First-principles data

Calculations on 4H-SiC (started as P63mc) with GGA-PBEsol yield a ΔE relative to R3m of -0.47 meV per atom.